formula  symmetry  case  theory  result
cubic Nb3Ru  Fm-3m, #225  neutral point defect H_i, 32 atoms per supercell  AM05  density of states within about 0.4 eV of the Fermi energy 0.579 states/eV per atom
tetragonal YCu6Ge2  P4/mmm, #123  neutral point defect v_Cu (14-fold site), 36 atoms per supercell  LDA  density of states within about 0.4 eV of the Fermi energy 0.335 states/eV per atom
monoclinic Pt11Al5  P2/m, #10  neutral point defect v_Al (next to 2 Al and 10 Pt), 32 atoms per supercell  r²SCAN  density of states within about 0.4 eV of the Fermi energy 0.440 states/eV per atom
tetragonal Ca2RhPd3Ge4  P-4m2, #115  neutral point defect v_Ca, 40 atoms per supercell  MS2  density of states within about 0.4 eV of the Fermi energy 0.441 states/eV per atom
La3RhAg2In3  P31m  -  GGA-PBEsol  density of states within about 0.4 eV of the Fermi energy 0.872 states/eV per atom
Ni2AlSi3  C2221  -  MS1  density of states within about 0.4 eV of the Fermi energy 0.191 states/eV per atom
rhombohedral ordered Hf0.5Ti1.5CN  R-3m, #166  neutral point defect Hf_Ti (next to 3 C and 3 N), 32 atoms per supercell  r²SCAN  density of states within about 0.4 eV of the Fermi energy 0.309 states/eV per atom
Ba2Mg4InGa3  P-4m2  -  r²SCAN  density of states within about 0.4 eV of the Fermi energy 0.591 states/eV per atom
hexagonal CaNi3CuB  P6/mmm, #191  point defect Au_Cu, substitution level 1/6  r2SCAN+rVV10  density of states within about 0.4 eV of the Fermi energy 0.357 states/eV per atom
hexagonal BaAlGe  P-6m2, #187  neutral point defect v_Al, 24 atoms per supercell  LDA  density of states within about 0.4 eV of the Fermi energy 0.546 states/eV per atom
tetragonal PtPd8  I4/mmm, #139  neutral point defect O_i, 27 atoms per supercell  HSE12  density of states within about 0.4 eV of the Fermi energy 0.842 states/eV per atom
orthorhombic MnCoB2  Pmc21, #26  -  OFR2  density of states within about 0.4 eV of the Fermi energy 0.579 states/eV per atom; spin polarization near E_F -36.62 %; highest spin magnetic moment among all atomic sites 1.819 μ_B
monoclinic MnRuP4  P2/m, #10  -  GGA-PBEsol  density of states within about 0.4 eV of the Fermi energy 0.440 states/eV per atom; spin polarization near E_F -42.46 %; highest spin magnetic moment among all atomic sites 0.942 μ_B
B8 aluminum monophosphide  -  point defect Hg_Al, substitution level 1/18  PBEsol+D3(BJ)  density of states within about 0.4 eV of the Fermi energy 0.239 states/eV per atom
hexagonal CaYPd6  P-6m2, #187  neutral point defect v_Pd (site 2 of 2), 24 atoms per supercell  rVV10  density of states within about 0.4 eV of the Fermi energy 0.665 states/eV per atom
orthorhombic Ta4NbMo3  Pmmm, #47  neutral point defect He_i, 32 atoms per supercell  HSE  density of states within about 0.4 eV of the Fermi energy 0.722 states/eV per atom